Calculated properties

PdLa₄O₇ (C2/m, No. 12) by DFT-r2SCAN => K/G 2.23, longitudinal acoustic velocity 5.40 km/s, sound velocity vT (shear mode) 2.86 km/s, Debye velocity 3.20 km/s, characteristic Debye temperature Θ 382 K, κph,min 1.0 W/(m·K)
ZnPt₄Sr₂Ge₃ (P4̄m2, No. 115) by DFT-r2SCAN (remark: metallic, and in good metals electrons carry most of the heat) => K/G 5.67, longitudinal acoustic velocity 3.62 km/s, sound velocity vT (shear mode) 1.37 km/s, Debye velocity 1.55 km/s, characteristic Debye temperature Θ 171 K, κph,min 0.49 W/(m·K)
C₃H₁₃CaO₁₁P (P2₁, No. 4) by r2SCAN+rVV10 => K/G 2.28, longitudinal acoustic velocity 5.25 km/s, sound velocity vT (shear mode) 2.76 km/s, Debye velocity 3.08 km/s, characteristic Debye temperature Θ 442 K, κph,min 1.4 W/(m·K)
Y4NiCu3 (Pm) by DFT-r2SCAN (remark: metallic, and in good metals electrons carry most of the heat) => K/G 2.73, longitudinal acoustic velocity 4.33 km/s, sound velocity vT (shear mode) 2.15 km/s, Debye velocity 2.41 km/s, characteristic Debye temperature Θ 260 K, κph,min 0.63 W/(m·K)